Computed values

Task: estimate the DFT-HSE06 result for Si on N's site in beta-Si3N4 (P63/m) (on the N site with 3 Si neighbours at a mean 1.73 Å, net spin 1 μB at charge +2 and 0 μB at charge +1) (remark: such barriers missed their lab check, and real ones can be far lower).
Answer: classical barrier to hole trapping by the defect in charge state +1, from configuration-coordinate curves 0.10 eV and hole capture barrier from Marcus theory (initial charge state +1) 0.10 eV

Task: estimate the DFT-r2SCAN result for Ga-site Ti (Ti_Ga) in GaN (net spin 0 μB at charge +1 and 1 μB at charge 0) (remark: one charge would lose its carrier to a band; such barriers missed their lab check, and real ones can be far lower).
Answer: classical electron capture barrier at charge +1 from the configuration coordinate diagram 0.34 eV and classical barrier to hole trapping by the defect in charge state 0, from configuration-coordinate curves 1.77 eV

Task: estimate the DFT-HSE06 result for Tc on Hf's site in monoclinic HfO2 (P21/c) (net spin 1 μB at charge +2 and 2 μB at charge +1) (remark: the host also self-traps holes; such barriers missed their lab check, and real ones can be far lower).
Answer: classical barrier to hole trapping by the defect in charge state +1, from configuration-coordinate curves 0.00 eV and hole capture barrier from Marcus theory (initial charge state +1) 0.00 eV

Q: What does HISS give for Si-site As neighboring H in an interstitial position (As_Si–H_i) in alpha-quartz SiO2 (P3221, no. 154) (net spin 0 μB at charge +2 and 1 μB at charge +1) (remark: it has rearranged away from the named sites; one charge is never the lowest (negative U); the pair isn't bound at some charges; one vibration describes it poorly; such barriers missed their lab check, and real ones can be far lower)?
A: The classical electron capture barrier at charge +2 from the configuration coordinate diagram is 1.89 eV, the Marcus electron-capture barrier, q = +2 is 0.18 eV, the classical barrier to hole trapping by the defect in charge state +1, from configuration-coordinate curves is 0.00 eV and the hole capture barrier from Marcus theory (initial charge state +1) is 0.00 eV.

Q: What does DD-r2SCAN give for substitutional Tc on the Ga site in β-Ga2O3 (on the Ga site with 6 O neighbours at a mean 2.00 Å, net spin 2 μB at charge +2 and 3 μB at charge +1) (remark: the host also self-traps holes; from an extrapolated curve; such barriers missed their lab check, and real ones can be far lower)?
A: The classical barrier to hole trapping by the defect in charge state +1, from configuration-coordinate curves is 0.02 eV.

Task: estimate the HISS result for H in an interstitial position (H_i) in Ge (net spin 0 μB at charge +1 and 1 μB at charge 0) (remark: one charge is never the lowest (negative U); from an extrapolated curve; such barriers missed their lab check, and real ones can be far lower).
Answer: classical electron capture barrier at charge +1 from the configuration coordinate diagram 0.09 eV

Q: What does HISS give for substitutional Hf (Hf_C) in diamond (C) (net spin 1 μB at charge +1 and 0 μB at charge 0) (remark: from an extrapolated curve; such barriers missed their lab check, and real ones can be far lower)?
A: The classical barrier to hole trapping by the defect in charge state 0, from configuration-coordinate curves is 0.16 eV.

Q: What does DD-r2SCAN give for Al-site Ir (Ir_Al) in sapphire (Al2O3) (net spin 2 μB at charge -2 and 1 μB at charge -3) (remark: one charge is never the lowest (negative U); the spin is unsure; one vibration describes it poorly; such barriers missed their lab check, and real ones can be far lower)?
A: The classical electron capture barrier at charge -2 from the configuration coordinate diagram is 0.44 eV.

Q: What does DFT-HSE06 give for the Zn–vacancy pair (Zn_Si–V_Si) in Si (net spin 0 μB at charge 0 and 1 μB at charge -1) (remark: it has rearranged away from the named sites; from an extrapolated curve; such barriers missed their lab check, and real ones can be far lower)?
A: The classical electron capture barrier at charge 0 from the configuration coordinate diagram is 1.21 eV.

Q: What does DFT-r2SCAN give for Hf-site Pt (Pt_Hf) in ZrHfO4 (Pc, no. 7) (net spin 0 μB at charge -2 and 1 μB at charge -3, in a metastable form at charge -2) (remark: it has rearranged away from the named sites; one charge is never the lowest (negative U); the carrier changes its orbital on the way; the host also self-traps holes; such barriers missed their lab check, and real ones can be far lower)?
A: The classical barrier to hole trapping by the defect in charge state -3, from configuration-coordinate curves is 0.91 eV and the hole capture barrier from Marcus theory (initial charge state -3) is 0.45 eV.

Task: estimate the DD-r2SCAN result for an O vacancy (V_O) in bixbyite Y2O3 (net spin 1 μB at charge +1 and 0 μB at charge 0) (remark: such barriers missed their lab check, and real ones can be far lower).
Answer: classical electron capture barrier at charge +1 from the configuration coordinate diagram 0.42 eV and Marcus electron-capture barrier, q = +1 0.36 eV

Q: What does DFT-r2SCAN give for a Zn vacancy (V_Zn) in ZnGaInO4 (P2/m, no. 10) (with its cations ordered, net spin 1 μB at charge +1 and 0 μB at charge 0) (remark: one charge is never the lowest (negative U); from an extrapolated curve; such barriers missed their lab check, and real ones can be far lower)?
A: The classical electron capture barrier at charge +1 from the configuration coordinate diagram is 0.01 eV, the Marcus electron-capture barrier, q = +1 is 0.06 eV, the classical barrier to hole trapping by the defect in charge state 0, from configuration-coordinate curves is 0.07 eV and the hole capture barrier from Marcus theory (initial charge state 0) is 0.11 eV.

Q: What does DFT-HSE06 give for a vacancy of Al in wurtzite AlN (P63mc) (net spin 1 μB at charge -2 and 0 μB at charge -3, in a metastable form at charge -2) (remark: the carrier changes its orbital on the way; such barriers missed their lab check, and real ones can be far lower)?
A: The classical electron capture barrier at charge -2 from the configuration coordinate diagram is 1.13 eV, the Marcus electron-capture barrier, q = -2 is 1.43 eV and the hole capture barrier from Marcus theory (initial charge state -3) is 1.44 eV.

Q: What does DFT-r2SCAN give for Co in an interstitial position (Co_i) in 4H-SiC (net spin 2 μB at charge +1 and 1 μB at charge 0, in a metastable form at charge +1) (remark: one charge is never the lowest (negative U); from an extrapolated curve; such barriers missed their lab check, and real ones can be far lower)?
A: The classical electron capture barrier at charge +1 from the configuration coordinate diagram is 1.34 eV.

Task: estimate the DFT-HSE06 result for In-site Al (Al_In) in cubic In2O3 (on the In site with 6 O neighbours at a mean 2.18 Å, net spin 1 μB at charge +1 and 0 μB at charge 0, in a metastable form at charge +1) (remark: the host also self-traps holes; from an extrapolated curve; such barriers missed their lab check, and real ones can be far lower).
Answer: classical barrier to hole trapping by the defect in charge state 0, from configuration-coordinate curves 0.07 eV and hole capture barrier from Marcus theory (initial charge state 0) 0.10 eV

Q: What does DD-r2SCAN give for interstitial H in hexagonal La2O3 (P-3m1) (net spin 0 μB at charge +1 and 1 μB at charge 0) (remark: one charge is never the lowest (negative U); from an extrapolated curve; such barriers missed their lab check, and real ones can be far lower)?
A: The classical electron capture barrier at charge +1 from the configuration coordinate diagram is 0.01 eV and the Marcus electron-capture barrier, q = +1 is 0.02 eV.

Task: estimate the DD-r2SCAN result for a vacancy of Si in Si2N2O (Cmc21) (net spin 1 μB at charge +1 and 0 μB at charge 0) (remark: from an extrapolated curve; such barriers missed their lab check, and real ones can be far lower).
Answer: classical barrier to hole trapping by the defect in charge state 0, from configuration-coordinate curves 0.33 eV

Q: What does DFT-r2SCAN give for Si-site Ni (Ni_Si) in zinc-blende SiGe (an ordered alloy, net spin 2 μB at charge 0 and 1 μB at charge -1) (remark: the same atoms are lower as another defect; the spin is unsure; the carrier changes its orbital on the way; from an extrapolated curve; such barriers missed their lab check, and real ones can be far lower)?
A: The classical electron capture barrier at charge 0 from the configuration coordinate diagram is 0.09 eV and the classical barrier to hole trapping by the defect in charge state -1, from configuration-coordinate curves is 0.12 eV.